[HSE06-D3(BJ)//r2SCAN+rVV10] dried a-SiO₂ with strained, exposed Si sites and 1.4 free OH/nm², reaction Ru(tmm)(CO)3 → Ru(tmm)(CO)2* + CO (Ru(tmm)(CO)3 = tricarbonyl(trimethylenemethane)ruthenium) at a full inhibitor layer of aniline (bound by aniline → C6H6N* + H*; 1.4 per nm²), 1.45 nm² cell (remark: not checked against measurements; an unconfirmed saddle; one patch of a glass that a learned potential made; the slab has a lower form): transition-state level, with the zero of energy at the separated reactants = 1.17 eV, barrier height measured from the adsorbed state = 1.91 eV, inhibitor-induced shift in transition-state energy (inhibited minus uninhibited surface, each at its best site) = 0.01 eV
[ωB97M-V/C-PCM//B3LYP-D4] aqueous oxidation of the Si-Si bond of Si(OH)-Si across the dimer of a nine-atom cage cut from Si(100) and capped with H (a cluster model of silicon) by peracetic acid, 3 further explicit waters, etchant at 1 mol/L, multistep oxidation (remark: this method missed its lab check): relative Gibbs energy of the pre-reactive complex (25 °C, separated reactants as zero) = 23.4 kJ mol⁻¹, ΔG of the adduct intermediate with respect to the separate reactants at 25 °C = 80.7 kJ mol⁻¹, ΔG‡ of TS2 measured from the separated reactants at 25 °C (Si–O formation with Si–Si and O–O scission) = 86.0 kJ mol⁻¹, free energy of the product complex with respect to the isolated reactants at 25 °C = -493.2 kJ mol⁻¹
[PBEsol (partly with r2SCAN force constants) + T-matrix and Boltzmann transport] cubic gallium arsenide, Cu interstitial (Cuᵢ), charge +1, no free-carrier scattering (remark: the same calculation in r2SCAN missed its lab check on dopants that give free carriers; the defect's scattering is probably a little low; rough, as an atom is too loosely held to be harmonic; rough, as it relaxed to another structure than r2SCAN's; that move may be an artifact of one k-point): critical defect concentration for a 10% drop in κ_L at room temperature = 4.3e+18 cm⁻³, critical defect concentration for a 50% drop in κ_L at room temperature = 1.1e+20 cm⁻³
[r2SCAN] amorphous In-Ga-Zn-O (In:Ga:Zn = 3:2:1), In atom (neighbours O at 2.04, 2.08, 2.11 and 2.13 Å; nearest metal Ga at 3.24 Å; 5.83 Å from the defect) at an O vacancy (charge +1; the missing O was bonded to 1 In, 1 Ga and 1 Zn; nearest metals In at 2.2 Å, Ga at 2.5 Å, Zn at 2.6 Å, Zn at 2.7 Å and In at 3.4 Å) (remark: a learned potential made the glass; it may ionize in a larger cell; this form is never the stable one in HSE06): l = 0 component of the spin population in the atom's PAW augmentation sphere = 0.007 electrons, p component of the local spin magnetization in the PAW sphere = 0.001 electrons, d contribution to the atomic spin moment inside the PAW sphere = 0.000 electrons
[rev-vdW-DF2] CH₃NCH* ⟶ CH₃NC* + H* dissociation on the mixed Ru/Si-terminated (110) facet of RuSi (CsCl type): d_TS(C-H), breaking bond = 1.61 angstrom, magnitude of the imaginary vibrational wavenumber at the saddle point, slab kept rigid = 703 cm^-1, net Bader charge on the adsorbate in the activated complex = -1.02 e, ZPE correction to the forward barrier = -0.15 eV
[PBEsol] Cu_6 cluster supported on bare rutile TiO₂(110), lowest form found, unreacted with the surface (remark: the same calculation in r2SCAN+rVV10 missed its lab check; depends on the slab's thickness): E_b/n relative to isolated adatoms (positive = attractive) = 0.65 eV, dissociation energy for loss of one atom as an isolated adatom = 0.58 eV, E/atom above the bulk metal = 1.28 eV, per-atom atomization energy of the supported cluster, to free atoms and the bare surface = 2.80 eV, E_4 + E_2 − E_N (adsorbed clusters, N the total number of atoms) = 1.50 eV, E_3 + E_3 − E_N (adsorbed clusters, N the total number of atoms) = 1.35 eV
[PBEsol + Kubo-Greenwood] TiSi2 (Fddd), randomly placed interstitial O atoms, 6.2 per 100 lattice sites, atoms at rest, averaged over directions (remark: not checked against measurements; the interstitials may not be on their most stable site; another site could change it twofold or more): residual electrical resistivity = 136 μΩ cm, ρ_res/c (c = defect concentration) = 22 μΩ cm per % of sites
[LDA] (Ca, Ta)-codoped w-GaN with Ca on 33.3% and Ta on 16.7% of cation sites, stress-free, one quasi-random Ga24Ca16Ta8N48 cell, single domain (remark: the same calculation in r2SCAN+rVV10 missed its lab check; functionals disagree widely): effective piezoelectric coefficient d33,f of a clamped film along c = 14.26 pm/V
[r2SCAN] regular Si-Si bond with added H near the interface of SiO2 on Si(001), 0.2 Å into the amorphous SiO2 from interface 2 (remark: one site in one model; a metastable level in HSE06; the passivant doesn't stay bonded at the defect; the defect moves or rebonds away from this site; the same calculation in HSE06 missed its lab check): ε(+1/0) − E_VBM, Si = 0.53 eV, ε(0/-1) − E_VBM, Si = 0.56 eV
[PBEsol with a finer k-mesh on r2SCAN+rVV10 geometries] (001)-oriented polar orthorhombic Hf₀.₅Zr₀.₅O₂ (space group Pca2_1) between short-circuited titanium-terminated TiN(111) electrodes, 8 cation planes thick, ordered alloy, rock-salt TiN strained to fit the film, abrupt single-domain model, polarization counted from cubic fluorite, polarized from bottom to top, with one O vacancy between cation planes 3 and 4 from the bottom, on a site that is fourfold in the bulk, one per 79 Å², neutral cell (remark: not checked against measurements; the film became distorted at an interface): uncorrected vacancy formation energy referenced to O₂ at 0 K = 6.09 eV
[ωB97M-V/C-PCM//B3LYP-D4] the aqueous cleavage of the Si-Ge bond of Si(GeH3)2F-GeH3 (a cluster model of SiGe) by OH⁻, 3 further explicit waters, etchant at 1 mol/L, associative path (remark: this method missed its lab check; ωB97M-V's barriers for Ge and SiGe are far above those from measured etch rates): free energy of activation ΔG_act (25 °C, max. rise from reactants or any prior minimum) = 28.5 kJ mol⁻¹, log10 of the Eyring rate constant per bond (s⁻¹) at 25 °C and 1 M etchant = 7.8
[r2SCAN] alpha-Al2O3 (R-3c), C on Al's site, charge +1, C3 symmetry, atom: the defect's C, with 3 O as neighbours: highest single-atom vibrational wavenumber with all other atoms frozen = 1233 cm^-1, ν̃_E (intermediate-stiffness axis, all other atoms fixed) = 1230 cm^-1, lowest vibrational wavenumber from the single-atom partial Hessian (all other atoms frozen) = 719 cm^-1